DFT results

We ran r²SCAN on the (11-20) surface of HfCrC [P-62m] (ending in half a plane of Cr over 2 Hf) and found that its electron work function is 4.1 eV.
We ran r²SCAN on platinum dissolved at low concentration in C40 tantalum disilicide [P6_222] (remark: it replaces Si) and found that its dissolution energy at saturation is 1.45 eV and its volume change ΔV is 5.9 Å³ per solute atom.
We ran r2SCAN with HSE06 band edges on AgAuO2 [P2_1/c] and found that its p-type limit of EF − EV is -0.08 eV and its n-type pinning energy below the conduction band minimum is 0.07 eV.
We ran HSE on interstitial H in CdZnSe2 [Pmn21] and found that its (+1/-1) CTL above the VBM is 1.49 eV and its (+1/-1) CTL below the CBM is 0.36 eV.
We ran r2SCAN+rVV10 on TaVCSe2 [P3m1] and found that its exfoliation energy is 25.9 meV Å⁻², its E_exfoliation is 47 meV per atom, its monolayer density of states at the Fermi level is 0.20 per eV per atom, its valence–conduction band overlap in the monolayer is 0.23 eV and its electrostatic potential step across the monolayer is 0.36 eV.
We ran r2SCAN with HSE06 band edges on a silicon-on-zinc antisite defect (Si_{Zn}) in monoclinic zinc metasilicate pyroxene (site 4e at 0 0.77 0.25) (remark: further charges may be stable) and found that its number of unpaired electrons in the +2 charge state is 0.00, its number of unpaired electrons in the +1 charge state is 1 and its number of unpaired electrons in the 0 charge state is 0.00.
We ran r2SCAN+rVV10 on the La2Sb(1 1 0) surface [I4/mmm] (top layer LaSb, then La and, on the other side, top layer La, then LaSb) and found that its surface energy averaged over both terminations is 0.98 J m-2 and its half the trace of the mean surface stress tensor (tensile positive) is 0.7 N/m.
When the AsErOZn(1 0 2) surface [P4/nmm] (top layer ZnO, then As, from the bulk band edges) is calculated with r²SCAN (remark: 4f levels left out), the conduction band minimum below the vacuum level is 2.7 eV.